According to HSE06, a (10-10)-oriented surface of ZnPd2CoSc4 (R-3m) (film thickness 5.3 Å) has a work function of 3.35 eV. At the optB88-vdW level, a (010)-oriented surface of Pt5W (Cmmm) (film thickness 11.7 Å) shows a work function of 4.99 eV. According to SG4, a (110)-oriented surface of InTa3 (P4/mmm) (film thickness 12.1 Å) has a work function of 4.72 eV. At the r2SCAN+rVV10 level, a (100)-oriented surface of Ni3BaP2 (C2/m) (film thickness 13.2 Å) shows a work function of 3.31 eV.